{"compound": "Ti2Nb2Al4Si2C9", "space_group": "P-3m1, #164", "method": "r2SCAN meta-GGA", "formation energy [eV per atom]": -0.4}
{"compound": "BeAl2SiP4", "space_group": "I-42m", "method": "r2SCAN meta-GGA", "formation energy [eV per atom]": -0.6}
{"compound": "Pt3In3Sn4", "space_group": "Im-3m, #229", "method": "r2SCAN meta-GGA", "formation energy [eV per atom]": -0.4}
{"compound": "Li2Hg3Cd6SnTe4Se8", "space_group": "P222, #16", "method": "r2SCAN+rVV10", "formation energy [eV per atom]": -0.6}
{"compound": "Mg2TaN3", "space_group": "Fddd, #70", "method": "r2SCAN meta-GGA", "formation energy [eV per atom]": -1.3}
{"compound": "K8Zn4Ge4O15", "space_group": "P21, #4", "method": "r2SCAN meta-GGA", "formation energy [eV per atom]": -1.8}
{"compound": "Zn4Ga4Ti4Sn5SiO30", "space_group": "Amm2", "method": "r2SCANh", "formation energy [eV per atom]": -2.2}
{"compound": "TaMoSi2N5", "space_group": "P3m1, #156", "method": "r2SCAN meta-GGA", "formation energy [eV per atom]": -1.1}
{"compound": "ordered Ba0.5Sr0.5H2", "space_group": "P4/mmm, #123", "method": "r2SCAN meta-GGA", "formation energy [eV per atom]": -0.6}
{"compound": "copper(I) arsenide", "space_group": "P63/mmc, #194", "method": "r2SCAN meta-GGA", "formation energy [eV per atom]": 0.1, "expt.": "Cu3As (phase not stated): formation enthalpy = -2.8 kcal/mol (298 K)"}
{"compound": "Rb2Au", "space_group": "P42/mnm, #136", "method": "r2SCAN meta-GGA", "formation energy [eV per atom]": -0.2}
{"compound": "AuCd4", "space_group": "I4/m, #87", "method": "r2SCAN+rVV10", "formation energy [eV per atom]": -0.1}